Q: What does r²SCAN+rVV10 give for Pd₂S₃ (Cmcm)?
A: The magnetic moment is 0.0 Bohr magnetons per atom.

Q: What does DFT-r2SCAN give for Ag₃Pd₂Sr (P6/mmm)?
A: The magnetic moment is 0.0 Bohr magnetons per atom.

Q: What does r²SCAN+rVV10 give for AgSbBr₄ (C2/c)?
A: The magnetic moment is 0.0 Bohr magnetons per atom.

Q: What does DFT-r2SCAN give for ilmenite-type MnNiO₃ (R3̄)?
A: The magnetic moment is 0.2 Bohr magnetons per atom.
As measured, it has a saturation moment per atom of 0.088 μB (298 K, room temperature, not ground state).

Task: estimate the DFT-r2SCAN result for CdAgAsO₄ (Fdd2).
Answer: magnetic moment 0.0 Bohr magnetons per atom

Q: What does r²SCAN+rVV10 give for PbCsIBr₂ (Pnma)?
A: The magnetic moment is 0.0 Bohr magnetons per atom.

Q: What does DFT-PBEsol give for Ti₂HfN₄ (Cmcm)?
A: The magnetic moment is 0.0 Bohr magnetons per atom.

Q: What does DFT-HSE06 give for Sr6YCr(BO3)6 (R-3) (remark: the magnetic order is undecided)?
A: The magnetic moment is 0.1 Bohr magnetons per atom.

Q: What does HSE06+D3 give for CdZn2Te2Se (Cc)?
A: The magnetic moment is 0.0 Bohr magnetons per atom.

Task: estimate the r²SCAN+rVV10 result for Zr₃Te₂ (I4/mmm).
Answer: magnetic moment 0.0 Bohr magnetons per atom

Task: estimate the DFT-r2SCAN result for La5Ir2O12 (C2/m).
Answer: magnetic moment 0.0 Bohr magnetons per atom

Q: What does DFT-r2SCAN give for Al₅Ru₆Nb (Immm)?
A: The magnetic moment is 0.0 Bohr magnetons per atom.

Q: What does r²SCAN+rVV10 give for Sc₃ThAs₄ (Cmmm)?
A: The magnetic moment is 0.0 Bohr magnetons per atom.

Task: estimate the DFT-r2SCAN result for YLiSiO₄ (Pnma).
Answer: magnetic moment 0.0 Bohr magnetons per atom

Q: What does DFT-r2SCAN give for Zr₁₅CoO₃₂ (P1)?
A: The magnetic moment is 0.0 Bohr magnetons per atom.

Q: What does DFT-r2SCAN give for ScOsP (R3)?
A: The magnetic moment is 0.0 Bohr magnetons per atom.